{"formula": "ordered BaIn2.5Ga1.5", "sg": "C222", "case": "Zn-on-In substitution (site 2 of 4), substitution level 1/15", "xc": "DFT-PBEsol", "electronic DOS in a window of about ±0.4 eV centered on the Fermi energy [states/eV per atom]": 0.294}
{"formula": "Ti3Pd5", "sg": "P4/mmm", "xc": "optPBE-vdW", "electronic DOS in a window of about ±0.4 eV centered on the Fermi energy [states/eV per atom]": 0.831}
{"formula": "SrMg2In6", "sg": "Immm", "xc": "DFT (LDA)", "electronic DOS in a window of about ±0.4 eV centered on the Fermi energy [states/eV per atom]": 0.357}
{"formula": "YZn2Ga2", "sg": "P4/nmm", "xc": "HSE12", "electronic DOS in a window of about ±0.4 eV centered on the Fermi energy [states/eV per atom]": 0.198}
{"formula": "YPt5As", "sg": "P4/mmm", "case": "neutral Y monovacancy, 28-atom simulation cell", "xc": "rev-vdW-DF2", "electronic DOS in a window of about ±0.4 eV centered on the Fermi energy [states/eV per atom]": 0.404}
{"formula": "Ta2InSe2S2", "sg": "Cm", "xc": "MGGAC", "electronic DOS in a window of about ±0.4 eV centered on the Fermi energy [states/eV per atom]": 0.374}
{"formula": "Nb8RhCo2Sb4", "sg": "I-42m", "case": "neutral antisite Rh on the Nb sublattice, 30-atom simulation cell", "xc": "DFT-PBEsol", "electronic DOS in a window of about ±0.4 eV centered on the Fermi energy [states/eV per atom]": 0.762}
{"formula": "TaNb5V2C4", "sg": "Pm", "case": "neutral V vacancy (site 1 of 2), 24-atom cell", "xc": "r2SCAN+D3(BJ)", "electronic DOS in a window of about ±0.4 eV centered on the Fermi energy [states/eV per atom]": 0.493}
{"formula": "TiMo3S2Se6", "sg": "Cm", "case": "N-on-S substitution (next to 3 Mo), substitution level 1/4", "xc": "r2SCAN+D3(BJ)", "electronic DOS in a window of about ±0.4 eV centered on the Fermi energy [states/eV per atom]": 0.327}
{"formula": "Ti2CN", "sg": "P3m1", "case": "vanadium-on-Ti substitution (site 6 of 6), substitution level 1/24", "xc": "DFT-HSE06", "electronic DOS in a window of about ±0.4 eV centered on the Fermi energy [states/eV per atom]": 0.204, "near-EF spin polarization [%]": 0.45, "max. atomic spin moment ms [μB]": 1.899}
{"formula": "La2Pd2Bi", "sg": "P4/mbm", "case": "neutral Pd monovacancy, 30-atom simulation cell", "xc": "DFT-PBEsol", "electronic DOS in a window of about ±0.4 eV centered on the Fermi energy [states/eV per atom]": 0.629}
{"formula": "NbTi3O8", "sg": "Pmm2", "case": "neutral antisite Nb on the Ti sublattice (site 1 of 3), 24-atom simulation cell", "xc": "HSEsol", "electronic DOS in a window of about ±0.4 eV centered on the Fermi energy [states/eV per atom]": 0.333}